{"compound": "tetragonal titanium tin oxide (Ti6Sn2O)", "space_group": "#139", "method": "r2SCAN", "density of states at the Fermi level with spin-orbit coupling [per eV per atom]": 0.70}
{"compound": "rhombohedral Mo2TaSe4S2", "space_group": "#160", "method": "r²SCAN+rVV10", "density of states at the Fermi level with spin-orbit coupling [per eV per atom]": 0.25}
{"compound": "hexagonal intermetallic YNi2Pt3", "space_group": "#191", "method": "r2SCAN", "density of states at the Fermi level with spin-orbit coupling [per eV per atom]": 0.80, "cohesive energy per atom with spin-orbit coupling (SOC) [eV atom⁻¹]": 5.41}
{"compound": "tetragonal titanium nickel antimonide (Ti10NiSb5)", "space_group": "#97", "method": "r2SCAN", "density of states at the Fermi level with spin-orbit coupling [per eV per atom]": 0.69}
{"compound": "orthorhombic barium bismuth telluride (Ba2BiTe)", "space_group": "#63", "method": "r²SCAN+rVV10", "density of states at the Fermi level with spin-orbit coupling [per eV per atom]": 0.31}
{"compound": "AgIn8Bi2", "space_group": "C2/m", "method": "r2SCAN", "density of states at the Fermi level with spin-orbit coupling [per eV per atom]": 0.44}
{"compound": "tetragonal AlZnCu2Pt2Ti2", "space_group": "#115", "method": "r2SCAN", "density of states at the Fermi level with spin-orbit coupling [per eV per atom]": 0.66, "cohesive energy per atom with spin-orbit coupling (SOC) [eV atom⁻¹]": 4.72}
{"compound": "Sc2AuSi2", "space_group": "P4/mbm", "method": "r2SCAN", "density of states at the Fermi level with spin-orbit coupling [per eV per atom]": 0.47}
{"compound": "tetragonal scandium gold aluminum carbide (Sc2AuAlC)", "space_group": "#123", "method": "r2SCAN", "density of states at the Fermi level with spin-orbit coupling [per eV per atom]": 0.50}
{"compound": "triclinic intermetallic Pd2Ag6Au3", "space_group": "#2", "method": "r2SCAN", "density of states at the Fermi level with spin-orbit coupling [per eV per atom]": 0.29}
{"compound": "tetragonal CaSbTe2", "space_group": "#123", "method": "r²SCAN+rVV10", "density of states at the Fermi level with spin-orbit coupling [per eV per atom]": 0.34}
{"compound": "trigonal Ti2Te3Se", "space_group": "#164", "method": "r²SCAN+rVV10", "density of states at the Fermi level with spin-orbit coupling [per eV per atom]": 0.39}